DFT results

Formula, Case, Method, Remark, Result
otherwise H-covered Si(001)-2×1, "band of the Ge-H stretch of GeH2 bonded to two Si (the higher in wavenumber of 2 such; one mode per cell) at the reacting site before the step Cl* + H* → HCl(g) (with both atoms from the first of two neighbouring top atoms that aren't dimerised (SiH-Cl and GeH-H); each site atom also has an outer H), 2.4 nm² cell", r2SCAN+rVV10, -, harmonic wavenumber 2153 cm-1; anharmonic wavenumber (Morse estimate) 2076 cm-1; harmonic wavenumber with D in place of H 1533 cm-1
α-quartz SiO2(0001) with 9.7 geminal silanols per nm², "band of the Si-O stretch of OH bonded to Si (the higher in wavenumber of 2 such; one mode per cell), simulation cell of 1.4 nm²", GGA-PBEsol, such values missed their lab check in r2SCAN+rVV10, harmonic wavenumber 937 cm-1